Computed values

## Pt3Cu2Al3 [P4mm, #99], substitutional Cd impurity at the Cu site (next to 8 Al and 4 Pt), 1 in 8
HSE results
ΔE_sub: 0.69 eV

## CaCu4In [F-43m], Sr substituting for Ca, 1 in 4
r2SCAN+SOC results
ΔE_sub: 0.66 eV

## A15 Mo3Ge, substitutional Pt impurity at the Mo site, 1 in 24
HSE results
ΔE_sub: 1.29 eV

## MgCu2SiSe4 [Pmn21, #31], substitutional Bi impurity at the Si site, 1 in 4
GGA-PBEsol results
remark: doubtful
ΔE_sub: 1.58 eV

## W4Ag [I4/m], Cu substituting for Ag, 1 in 5
GGA-PBEsol results
ΔE_sub: -0.63 eV

## SrZrCu10 [Pmmm, #47], substitutional Zn impurity at the Cu site (site 2 of 5), 1 in 20
MACE-MPA-0 (machine-learned potential) results
ΔE_sub: -0.22 eV

## Y4Ru3Rh [P4/mmm, #123], substitutional Co impurity at the Ru site (site 2 of 3), 1 in 12
MACE-MPA-0 (machine-learned potential) results
ΔE_sub: 0.34 eV

## wolframite-type InNbO4, substitutional Re impurity at the Nb site, 1 in 4
HSE results
ΔE_sub: 5.13 eV

## HgO [P3221], Bi substituting for Hg, 1 in 12
HSE results
remark: doubtful: it includes the strain energy of another functional's geometry
ΔE_sub: -0.24 eV

## YIrZn [Cmcm], Pt substituting for Ir, 1 in 12
MACE-MPA-0 (machine-learned potential) results
ΔE_sub: -0.97 eV

## Pd5SnSe [P4/mmm], Ge substituting for Sn, 1 in 4
GGA-PBEsol results
ΔE_sub: 0.73 eV

## Ta6AlGe [Pm-3, #200], substitutional In impurity at the Ge site, 1 in 4
TM results
remark: doubtful: it includes the strain energy of another functional's geometry
ΔE_sub: 1.20 eV

## Al4Zr2C5 [R-3m], Ag substituting for Zr, 1 in 6
HSE results
remark: doubtful: it includes the strain energy of another functional's geometry
ΔE_sub: 7.70 eV

## FeSi [Pm-3m], Cu substituting for Si, 1 in 16
OFR2 results
remark: doubtful: it includes the strain energy of another functional's geometry
ΔE_sub: 0.93 eV

## LaAlTe2 [Pm, #6], substitutional Bi impurity at the Te site (next to 1 Al), 1 in 12
AM05 results
remark: doubtful: it includes the strain energy of another functional's geometry
ΔE_sub: 1.71 eV

## Ge2Bi2Te5 [R3m, #160], substitutional Sb impurity at the Bi site (site 2 of 2), 1 in 8
r2SCAN+rVV10 results
ΔE_sub: 0.28 eV

## ZrNbMn2 [Fm-3m, #225], substitutional Ta impurity at the Nb site, 1 in 8
GGA-PBEsol results
ΔE_sub: -0.21 eV

## BaScAgS2Se [Cmcm, #63], substitutional Cd impurity at the Ag site, 1 in 6
AM05 results
remark: doubtful: it includes the strain energy of another functional's geometry
ΔE_sub: 0.37 eV

## V6CrGa [Pm-3, #200], substitutional Si impurity at the Ga site, 1 in 4
TM results
remark: doubtful: it includes the strain energy of another functional's geometry
ΔE_sub: -1.18 eV

## Na2CdGeSe4 [I-4, #82], substitutional Ga impurity at the Ge site, 1 in 4
r²SCAN results
ΔE_sub: 0.36 eV

## Mg2NiCu [Fm-3m, #225], substitutional Au impurity at the Cu site, 1 in 8
MACE-MPA-0 (machine-learned potential) results
ΔE_sub: -0.94 eV

## Al2B5N7 [C2, #5], substitutional Sn impurity at the Al site, 1 in 6
r²SCAN results
ΔE_sub: 8.57 eV

## TiMo3Se3Te5 [P1, #1], substitutional Sb impurity at the Se site (next to 1 Mo and 2 Ti), 1 in 6
PET-OMAD-S (machine-learned potential) results
remark: doubtful: it includes the strain energy of another functional's geometry
ΔE_sub: 1.76 eV

## AuCr4GaS8 [F-43m, #216], substitutional Cd impurity at the Au site, 1 in 4
HSE results
remark: not the ground state; doubtful: it includes the strain energy of another functional's geometry
ΔE_sub: -0.74 eV